Simulation summary

## Pb₅SSe₄ (#12), +1% biaxial strain in the (001) plane
hybrid DFT (HSE06) results
calculated direct band gap: 0.856 eV
energy relative to the unstrained structure: 1.787 meV atom⁻¹
mean in-plane normal stress in the tension-positive convention: 1.009 GPa

## cubic RbCdF3 (Pm-3m)
evGW0@r²SCAN results
calculated direct band gap: 8.574 eV
median ħω of optical transitions: 18.56 eV